First-principles data

Calculations on rutile GeO₂ with r2SCAN meta-GGA yield a single-axis rms displacement u_rms (Ge, 0 K) of 0.031 Å and a single-axis rms displacement u_rms (O, 0 K) of 0.048 Å.